Calculated properties

an Y adatom on Ni(111) was studied in RPBE, where its minimum adatom–Ni distance at the TS of the lowest-barrier hop equals 2.46 Å, its adatom z coordinate at the saddle point of the easiest hop, with the clean surface's topmost atom at z = 0 equals 2.02 Å, its Bader charge in the transition state (TS) of the easiest hop equals 1.33 e and its abs(μ_spin) on the adatom (Hirshfeld, easiest-hop saddle) equals 0.18 Bohr magnetons.
the loss of one H atom from adsorbed CH3CH2OH to the Ru(0001) surface, leaving CH3CHOH* and H*, at a CO precoverage of 9.8 per nm² (1.02 nm² cell) was studied in harmonic transition-state theory on RPBE//rev-vdW-DF2 (remark: the barrier may be too high, as the path starts above the reactants' lowest state; any barrier to entering the layer is left out), where its log₁₀ of the reaction probability per gas-surface collision at 300 °C, without blocking by the layer equals -21.4.
Within PBEsol, the band of the bend of CH bonded to two C and Ir (mixed with the bend of CH bonded to two C and Pt; the 2nd highest in wavenumber of 6 such; one mode per cell) at the reacting site after the step Pt(MeCp)Me3 → Pt(MeCp)Me2* + Me* on clean (111) surface of iridium (1.0 nm² cell) (remark: not checked against measurements; other bonds also changed, which the equation doesn't show; the product may have lower forms) is found to have an out-of-plane IR intensity per cell of 0.2 km/mol.
a single oxygen vacancy with an added NH unit near the amorphous ZrO2/amorphous Al2O3 heterointerface (0.1 Å into the amorphous Al2O3 from interface 1) was studied in HSE06 (remark: one site in one model), where its net spin moment of the cell at charge +2 equals 0.00 Bohr magnetons.
The (Lu_Hf + Sc_Hf) complex in m-HfO2 (charge -1, spin 1/2, about C1 symmetry, nucleus: Hf with 7 O at 2.04 to 2.23 Å, 2.2 Å from the atom with the most spin) was studied in DD-PBE0 on HSE06 geometries (remark: this charge is never the stable one), where its ∫(ρ↑ − ρ↓) dV over the atom's Voronoi cell equals -0.012 electrons.
Within PBEsol ΔSCF on r2SCAN+rVV10 geometries, a C atom (in CH3In; bonded to 3 H and In) of the adsorbed product of the step O-H* + O-InMe2* → (O)2InMe* + CH4 (earlier: InMe3 binds at O-H and loses Me as CH4) on (0001)-oriented wurtzite-phase ZnO, surface-hydroxylated to 5.6 bridging OH groups/nm² (coverage 0.92 per nm²) (remark: not checked against measurements; the slab has an unscreened polarization field; the product may have lower forms) is found to have a C 1s BE shift relative to C coordinated to 3 H and one In in trimethylindium (TMI) vapor of -1.71 eV.
(Mg, W) co-doped layered hexagonal AlN with 12.5% Mg and 4.17% W on the cation sites, layers held flat (stress-free, one quasi-random Al40Mg6W2N48 cell) was studied in r2SCAN (remark: not checked against measurements), where its a-axis length equals 3.335 Å and its cell length c equals 4.198 Å.
The band of the Si-O stretch of OH bonded to Hf and Si (mixed with the motion of the slab's own bonds; bend of OH bonded to Si; 2 modes per cell) at the reacting site after the step O-HfCl3* + N2H4 → O-HfCl2(NHNH2)* + HCl (earlier: HfCl4 binds at O-H and loses Cl as HCl) on α-cristobalite SiO2(101) with 4.9 single silanols per nm² (1.6 nm² cell) was studied in PBEsol (remark: such values missed their lab check in r2SCAN+rVV10; another conformer than in r2SCAN+rVV10; the product may have lower forms; less sure, as it couples to atoms that were held), where its intensity-weighted mean harmonic frequency equals 804 cm-1.
Within r2SCAN+rVV10, a neutral In atom on Si's site in H-saturated Si(001)-(2×1) surface (2.36 nm² cell) (remark: its k-points omit Γ, so the gap may be too wide) is found to have an energy of the highest occupied slab level, In in the top atomic layer, vacuum-referenced of -5.13 eV, a LUS of the slab with In in the top atomic layer vs. E_vac of -4.92 eV, an E_HOMO of the slab with In in the second atomic layer, referenced to the vacuum level of -5.10 eV and a vacuum-aligned LUMO of the slab with indium in the second atomic layer of -4.89 eV.
The (Se_Si + H_i) complex in Si-I (charge 0, spin 1/2, about C3v symmetry, nucleus: Se with 3 Si at 2.45 Å, part of the defect, 2.45 Å from the atom with the most spin) was studied in PBEsol on HSE06 geometries (remark: the cell is far too small for this state), where its ∫(ρ↑ − ρ↓) dV over the atom's Voronoi cell equals 0.041 electrons.
Within r2SCAN+rVV10, the etch step (*Ge)2GeF2 → the surface without it + GeF2(g) (GeF2 leaving; once the site has reacted with 1 HF) on Ge(111), with one H on each top Ge atom (1.25 nm² cell) is found to have a change in outward dipole moment per cell after the reaction step and removal of any gaseous product, relative to the surface before the step of 0.30 e Å.
the gas-phase ion-pair formation e⁻ + Cr(CO)5(SMe2) → Cr(CO)4(SMe2)⁻ + CO⁺ + e⁻ was studied in PBE0-D3(BJ)//ωB97X-D3(BJ) (remark: not checked against measurements), where its thermodynamic energy threshold E_thr at 0 K equals 14.24 eV.
rutile-phase GeO2 (space group P42/mnm) with 6.25% of the Ge atoms replaced by Sn (2.2×10²¹ cm⁻³) (periodic array of neutral dopants, at the undoped r2SCAN lattice, no spin-orbit coupling) was studied in LAK on r2SCAN geometries (remark: not checked against measurements), where its number of free carriers each dopant contributes to the host bands equals 0.00.
an isolated Ti adatom on Al(111) under 3% biaxial compressive strain was studied in transition-state theory on PBEsol with r2SCAN+rVV10's prefactor (remark: not checked against measurements; functionals disagree on its spin), where its k_hop per path along the easiest direction (T = 25 °C) equals 3.7e+08 s⁻¹, its k_hop per path along the easiest direction (T = 100 °C) equals 2.3e+09 s⁻¹, its k_hop per path along the easiest direction (T = 250 °C) equals 1.8e+10 s⁻¹ and its k_hop per path along the easiest direction (T = 400 °C) equals 5.9e+10 s⁻¹.
the gas-phase dissociation FeCl2(CO)2 → FeCl(CO)2 + Cl was studied in CCSD(T)//ωB97X-D3(BJ) (remark: not checked against measurements; a ground state's spin is unsure), where its bond strength (BDE, 0 K) equals 3.50 eV.
Within rev-vdW-DF2, HCHO on the (110) surface of molybdenum precovered with 6.2 bromine atoms per nm² (1.12 nm² cell) is found to have a d(C_ads–Mo_surf), shortest of 2.34 Å, a d(H_ads–Mo_surf), shortest of 2.09 Å, a d(O_ads–Mo_surf), shortest of 2.11 Å, a largest C-H bond length inside the adsorbate of 1.14 Å and a C–O bond length in the adsorbate of 1.42 Å.
Si2H6 on Ni/Si-terminated NiSi(111) with 6.9 preadsorbed Cl atoms/nm² (1.16 nm² cell) was studied in RPBE//rev-vdW-DF2 (remark: the same calculation in rev-vdW-DF2 missed its lab check on clean surfaces; an adsorbed state may be short-lived; it binds differently on the clean surface), where its change in adsorbate binding energy from the clean surface (positive = weakened, negative = strengthened) equals 0.20 eV.
Within optB88-vdW//rev-vdW-DF2, SiH2I2* → SiH2I* + I* on a RuSi(110) slab (CsCl type, Ru/Si-terminated) with a preadsorbed O coverage of 12.3 nm⁻² (0.97 nm² cell) (remark: the same calculation in rev-vdW-DF2 missed its lab check on clean surfaces' barriers; the layer has a lower arrangement that the search missed; the surface itself rearranges; counts from the reactant's rearranged layer; the search may have missed a lower arrangement of the layer; may include a further rebuilding of the surface) is found to have an ETS relative to the gas-phase reactant of 0.80 eV.
Within ωB97M-V/SMD//B3LYP-D4, the cleavage of the Si–N bond of the silicon nitride cluster model Si(OH)3-NHSiH3 by HF in aqueous solution (2 further explicit waters, etchant at 1 mol/L, associative path) (remark: this method missed its lab check; the change with temperature is unreliable; ωB97M-V's Si-N barriers are far below those from measured etch rates) is found to have a ΔG‡ at 80 °C (maximum rise in G from the reactants or any prior minimum) of 67.0 kJ/mol and a log₁₀(k_TST/s⁻¹) per bond (80 °C, [etchant] = 1 M) of 3.0.
An O atom (bonded to 2 Zn at 1.89 to 1.96 Å and 1 In at 2.01 Å; 4.7 Å from the defect's centre; 6.3 Å into the amorphous InGaZn4O7 from the interface) at N on O's site with added H (charge 0; 6.8 Å into the amorphous InGaZn4O7 from the interface) in a stack of amorphous InGaZn4O7 capped with amorphous Al2O3 was studied in r2SCAN ΔSCF on HSE06 geometries (remark: atoms' shifts narrowly missed their lab check; one small model of the interface; includes a wider rearrangement of the stack), where its O 1s CLS vs. the same atom with the defect absent equals -0.17 eV.
An O atom (bonded to 1 In and 2 Ga at 1.92 to 2.07 Å) in amorphous multicomponent oxide with In, Ga and Zn cations in a mole ratio of 1:2:1 (defect-free, quenched sample 8) was studied in r2SCAN with semicore states (remark: such values missed their lab check; a learned potential made the glass), where its ¹⁷O C_Q equals 5.34 MHz.
Within ωB97M-V//ωB97X-D3(BJ), the gas-phase dissociation LaH(NMe2)2⁺ → La(NMe2)2 + H⁺ (remark: not checked against measurements) is found to have a ΔE_diss(0 K) of 9.58 eV.
Si–Si bond cleavage in the silicon cluster model SiH(OH)2-SiH3 by OH⁻ in the presence of N(CH3)4⁺ in aqueous solution (3 further explicit waters, etchant at 1 mol/L, its parts already together, associative path) was studied in r2SCAN-D4/SMD//B3LYP-D4 (remark: this method missed its lab check; the change with temperature is unreliable; rough, as its top isn't a saddle), where its log10 of the pseudo-first-order Eyring rate constant per bond in s⁻¹ at 80 °C and 1 mol/L preassociated etchant equals 5.3.
Ni on Al's site in wurtzite AlN (P63mc) (charge -1, spin 1, about Cs symmetry, nucleus: Al with 4 N at 1.83 to 1.91 Å, 3.13 Å from the atom with the most spin, mean of 2 alike) was studied in r2SCAN on HSE06 geometries (remark: the isotropic part lacks core polarization), where its ²⁷Al isotropic hyperfine coupling constant equals -1.85 MHz and its ²⁷Al anisotropic hyperfine constant b (A∥ = a + 2b) equals 0.70 MHz.